| Formula | Space group | Functional | Result |
|---|---|---|---|
| CsSb(PO4)2 | P-3, No. 147 | DFT (r2SCAN) | elastic stiffness constant C11 97.9 GPa; elastic stiffness constant C12 6.0 GPa; elastic stiffness constant C13 17.7 GPa; elastic stiffness constant C33 39.3 GPa; elastic stiffness constant C44 23.0 GPa; elastic stiffness constant C14 -1.5 GPa |
| TaW7 | P4/mmm, No. 123 | DFT (r2SCAN) | elastic stiffness constant C11 492 GPa; elastic stiffness constant C12 228 GPa; elastic stiffness constant C13 195 GPa; elastic stiffness constant C33 526 GPa; elastic stiffness constant C44 135 GPa; elastic stiffness constant C66 166 GPa |